Calculated properties

[HSE06@PBE] SeTeW, atomically thin sheet, biaxial in-plane strain ε = -1.2%: ionization energy = 4.91 eV